With r²SCAN, we obtain for Ca2TiPt4Ge3 in P-4m2 an electrons per atom (filled shells, Ti 3d) of 2.9, a band centre from the Fermi level (filled shells, Ti 3d) of -2.27 eV, an electrons per atom (filled shells, Pt 5d) of 9.0, a band centre from the Fermi level (filled shells, Pt 5d) of -4.07 eV, an electrons per atom (filled shells, Ge 4s) of 1.5 and a band centre from the Fermi level (filled shells, Ge 4s) of -9.36 eV.
With r²SCAN, we obtain for CaAgTiP₃O₁₂ in R3c, rhombohedral an electrons per atom (filled shells, Ag 4d) of 9.0, a band centre from the valence band top (filled shells, Ag 4d) of -3.78 eV, an electrons per atom (filled shells, Ti 3d) of 1.9, a band centre from the valence band top (filled shells, Ti 3d) of -4.55 eV, an electrons per atom (filled shells, P 3p) of 1.0 and a band centre from the valence band top (filled shells, P 3p) of -5.59 eV.
Calculations on UCaBa₂O₆ in C2/m, monoclinic with r²SCAN yield an electrons per atom (filled shells, Ba 5p) of 5.9, a band centre from the valence band top (filled shells, Ba 5p) of -10.78 eV, an electrons per atom (filled shells, U 6d) of 1.8, a band centre from the valence band top (filled shells, U 6d) of -2.78 eV, an electrons per atom (filled shells, U 5f) of 2.5 and a band centre from the valence band top (filled shells, U 5f) of -1.63 eV.
Calculations on Au₂RhSc₃ in P4/mmm, tetragonal with r²SCAN yield an electrons per atom (filled shells, Sc 3d) of 1.8, a band centre from the Fermi level (filled shells, Sc 3d) of -2.53 eV, an electrons per atom (filled shells, Rh 4d) of 8.5, a band centre from the Fermi level (filled shells, Rh 4d) of -2.88 eV, an electrons per atom (filled shells, Au 5d) of 9.6 and a band centre from the Fermi level (filled shells, Au 5d) of -5.27 eV.
Calculations on ZrTi2Ni2Pd2As4 in Pm with r²SCAN yield an electrons per atom (filled shells, Zr 4d) of 3.1, a band centre from the Fermi level (filled shells, Zr 4d) of -2.99 eV, an electrons per atom (filled shells, Ti 3d) of 2.9, a band centre from the Fermi level (filled shells, Ti 3d) of -2.37 eV, an electrons per atom (filled shells, Ni 3d) of 8.9 and a band centre from the Fermi level (filled shells, Ni 3d) of -2.43 eV.
Calculations on C₁₂H₂₄N₂O₂ in P2₁/c, monoclinic with r2SCAN+rVV10 yield an electrons per atom (filled shells, N 2p) of 3.8 and a band centre from the valence band top (filled shells, N 2p) of -4.05 eV.
With r2SCAN+rVV10, we obtain for ReNaBr₆ in C2/m, monoclinic an electrons per atom (filled shells, Re 5d) of 5.1, a band centre from the Fermi level (filled shells, Re 5d) of -3.41 eV, an electrons per atom (filled shells, Br 4p) of 5.3 and a band centre from the Fermi level (filled shells, Br 4p) of -2.27 eV.
With r²SCAN, we obtain for AlPd₅Hf in P4/mmm, tetragonal an electrons per atom (filled shells, Hf 5d) of 2.7, a band centre from the Fermi level (filled shells, Hf 5d) of -3.06 eV, an electrons per atom (filled shells, Pd 4d) of 9.3, a band centre from the Fermi level (filled shells, Pd 4d) of -3.13 eV, an electrons per atom (filled shells, Al 3p) of 2.1 and a band centre from the Fermi level (filled shells, Al 3p) of -3.11 eV.
Calculations on C₆H₈Cl₄N₄Pt in C2/c, monoclinic with r2SCAN+rVV10 yield an electrons per atom (filled shells, Pt 5d) of 7.9, a band centre from the valence band top (filled shells, Pt 5d) of -3.68 eV, an electrons per atom (filled shells, C 2p) of 2.7, a band centre from the valence band top (filled shells, C 2p) of -4.81 eV, an electrons per atom (filled shells, N 2p) of 3.6 and a band centre from the valence band top (filled shells, N 2p) of -5.81 eV.
With r²SCAN, we obtain for TaIn₃O₇ in P1̄, triclinic an electrons per atom (filled shells, O 2p) of 4.9 and a band centre from the valence band top (filled shells, O 2p) of -2.23 eV.
With r²SCAN, we obtain for NpAg₂Sr₂S₅ in C2/m, monoclinic an electrons per atom (filled shells, Ag 4d) of 9.8, a band centre from the valence band top (filled shells, Ag 4d) of -3.42 eV, an electrons per atom (filled shells, Np 6d) of 2.3, an electrons per atom (filled shells, Np 5f) of 4.0, a band centre from the valence band top (filled shells, Np 5f) of -0.95 eV and an electrons per atom (filled shells, S 3p) of 4.9.
With r²SCAN, we obtain for ZnEuGe in P6₃/mmc, hexagonal an electrons per atom (filled shells, Ge 4s) of 1.4, a band centre from the Fermi level (filled shells, Ge 4s) of -8.56 eV, an electrons per atom (filled shells, Ge 4p) of 3.5 and a band centre from the Fermi level (filled shells, Ge 4p) of -2.20 eV.
Calculations on OsAc₂NaO₆ in P2₁/c, monoclinic with r²SCAN yield an electrons per atom (filled shells, O 2p) of 4.8 and a band centre from the valence band top (filled shells, O 2p) of -3.33 eV.
With r²SCAN, we obtain for PtTi in Pnma, orthorhombic an electrons per atom (filled shells, Ti 3d) of 2.8, a band centre from the Fermi level (filled shells, Ti 3d) of -2.38 eV, an electrons per atom (filled shells, Pt 5d) of 8.9 and a band centre from the Fermi level (filled shells, Pt 5d) of -4.27 eV.
With r²SCAN, we obtain for BaSrW2O8 in I-4m2 an electrons per atom (filled shells, Ba 5p) of 5.9, a band centre from the valence band top (filled shells, Ba 5p) of -9.13 eV, an electrons per atom (filled shells, W 5d) of 3.2, a band centre from the valence band top (filled shells, W 5d) of -3.05 eV, an electrons per atom (filled shells, O 2p) of 4.9 and a band centre from the valence band top (filled shells, O 2p) of -1.51 eV.
Calculations on CrK₂F₅ in Pnma, orthorhombic with r2SCAN+U yield an electrons per atom (filled shells, K 3p) of 6.0, a band centre from the valence band top (filled shells, K 3p) of -11.38 eV, an electrons per atom (filled shells, Cr 3d) of 3.9, a band centre from the valence band top (filled shells, Cr 3d) of -1.99 eV, an electrons per atom (filled shells, F 2p) of 5.7 and a band centre from the valence band top (filled shells, F 2p) of -3.37 eV.
With r²SCAN, we obtain for GaAuNi₂ in P4/mmm, tetragonal an electrons per atom (filled shells, Ni 3d) of 8.9, a band centre from the Fermi level (filled shells, Ni 3d) of -1.40 eV, an electrons per atom (filled shells, Au 5d) of 9.6, a band centre from the Fermi level (filled shells, Au 5d) of -5.38 eV, an electrons per atom (filled shells, Ga 4s) of 1.4 and a band centre from the Fermi level (filled shells, Ga 4s) of -7.00 eV.
With r²SCAN, we obtain for Ta₂AcCsO₇ in P4/mmm, tetragonal an electrons per atom (filled shells, Ta 5d) of 2.4, a band centre from the valence band top (filled shells, Ta 5d) of -3.53 eV, an electrons per atom (filled shells, O 2p) of 4.9 and a band centre from the valence band top (filled shells, O 2p) of -2.18 eV.
With r²SCAN, we obtain for GaZn₂CuSe₄ in R3m, rhombohedral an electrons per atom (filled shells, Ga 4p) of 1.6, an electrons per atom (filled shells, Se 4p) of 4.8 and a band centre from the Fermi level (filled shells, Se 4p) of -4.41 eV.
Calculations on SnIn₂ZnO₆ in R3, rhombohedral with r²SCAN yield an electrons per atom (filled shells, Sn 5s) of 0.6, a band centre from the valence band top (filled shells, Sn 5s) of -6.05 eV, an electrons per atom (filled shells, Sn 5p) of 0.9, a band centre from the valence band top (filled shells, Sn 5p) of -3.47 eV, an electrons per atom (filled shells, O 2p) of 5.0 and a band centre from the valence band top (filled shells, O 2p) of -2.08 eV.
Calculations on C₁₃H₁₀N₄S in C2/c, monoclinic with r2SCAN+rVV10 yield an electrons per atom (filled shells, C 2p) of 2.7, a band centre from the valence band top (filled shells, C 2p) of -5.48 eV, an electrons per atom (filled shells, H 1s) of 0.7, a band centre from the valence band top (filled shells, H 1s) of -6.48 eV, an electrons per atom (filled shells, N 2p) of 2.7 and a band centre from the valence band top (filled shells, N 2p) of -5.75 eV.
With r²SCAN, we obtain for Sn₄PdBa in Cmcm, orthorhombic an electrons per atom (filled shells, Ba 5p) of 6.0, a band centre from the Fermi level (filled shells, Ba 5p) of -13.97 eV, an electrons per atom (filled shells, Pd 4d) of 9.3, a band centre from the Fermi level (filled shells, Pd 4d) of -3.65 eV, an electrons per atom (filled shells, Sn 5s) of 1.6 and a band centre from the Fermi level (filled shells, Sn 5s) of -7.06 eV.
Calculations on KAgPO4 in Pna21 with r²SCAN yield an electrons per atom (filled shells, K 3p) of 6.0, a band centre from the valence band top (filled shells, K 3p) of -11.62 eV, an electrons per atom (filled shells, Ag 4d) of 9.5, a band centre from the valence band top (filled shells, Ag 4d) of -2.85 eV, an electrons per atom (filled shells, P 3p) of 1.1 and a band centre from the valence band top (filled shells, P 3p) of -5.25 eV.
With r²SCAN, we obtain for Ga₃InAu₄Y₂ in P4̄m2, tetragonal an electrons per atom (filled shells, Y 4d) of 2.0, a band centre from the Fermi level (filled shells, Y 4d) of -2.36 eV, an electrons per atom (filled shells, Au 5d) of 9.5, a band centre from the Fermi level (filled shells, Au 5d) of -5.25 eV, an electrons per atom (filled shells, In 5s) of 1.1 and a band centre from the Fermi level (filled shells, In 5s) of -6.16 eV.